According to DFT-r2SCAN, ScGe2 [No. 70] has an electronic DOS in a window of about ±0.4 eV centered on the Fermi energy of 0.397 states/eV per atom.

According to rVV10, the point defect V_Se^{0} (next to 2 Hf and 1 Ti) in ordered Hf0.75Ti0.25Se1.5Te0.5 [No. 10] (vs. pure elements, 24 atoms/cell) has a defect formation energy of 3.32 eV.

According to DFT-HSE06, MgCu2Se2(10-11) surface [No. 166] (10.0 Å slab) has an EA of 4.07 eV.

At the HSEsol level, SrPdSi3(100) surface [No. 107] (4.3 Å slab) shows an electronic DOS in a window of about ±0.2 eV centered on the Fermi energy of 0.402 states/eV per atom.